r2SCAN gives cubic perovskite TiCdO₃ (Pm3̄m, cubic) (remark: doubtful: it includes the strain energy of another functional's geometry) an energy relative to the R3̄ phase of 190.9 meV per atom.
MACE-MPA-0 (machine-learned potential) gives LiNbO3-type FeTiO₃ an energy relative to the R3̄ phase of 41.26 meV per atom.
rev-vdW-DF2 gives cyclododecasulfur (S) an energy relative to the R3̄ phase of -18.18 meV per atom.
PBEsol predicts that cubic LaBa₂SbO₆ (Fm3̄m, cubic) (remark: doubtful: it includes the strain energy of another functional's geometry) has an energy relative to the R3̄ phase of 13.94 meV per atom.